First-principles data

Task: estimate the r2SCAN on r2SCAN+rVV10 geometries result for a C atom (in C8H21HfO4; bonded to 2 H, O and C; C-O 1.45 Å, C-C 1.51 Å) of reacted Hf(OEt)4 (turned into C8H21HfO4 (with H from the slab, on O)) on SiO2(101) (α-cristobalite, single SiOH: 4.9 nm⁻²) (surface coverage 0.61 nm⁻²) (remark: other products may be lower).
Answer: Bader charge on C in the ground state 0.45 e, Bader charge of C with the core hole (hole charge included) -0.57 e and Bader electron gain ΔN of the adsorbate in response to core ionization (overestimates the transferred charge) 0.07